PBE0-D3(BJ) predicts that gaseous S(NEt2)2 has a closest S-N separation between the central atom and its ligands of 1.672 Å, a longest S–N distance from central atom to ligand of 1.683 Å, an IAO partial charge of the central S atom of 0.40 e and a QTAIM charge on the central S of 0.89 e.